First-principles data

| compound | space group | measured | theory | result |
|---|---|---|---|---|
| NiO₉P₃Tl | R3, No. 146 | - | r²SCAN+U | density 3.88 g cm⁻³; energy above the convex hull of competing phases -11 meV per atom |
| MgPrRh | Pnma, No. 62 | - | r²SCAN+rVV10 | density 6.78 g cm⁻³; energy above the convex hull of competing phases -46 meV per atom; density of states at the Fermi level 0.48 per eV per atom |
| Ca₅Si₃ | I4/mcm, No. 140 | density = 2.22 g/cm³ (Cr5B3 type, single crystal, X-ray density) | r2SCAN | density 2.19 g cm⁻³; energy above the convex hull of competing phases -4 meV per atom; E_coh 3.62 eV atom⁻¹; density of states at the Fermi level 0.25 per eV per atom |
| O₁₁Se₂V₂ | C2/c, No. 15 | - | r²SCAN+rVV10 | density 3.84 g cm⁻³; energy above the convex hull of competing phases 25 meV per atom; E_coh 4.58 eV atom⁻¹ |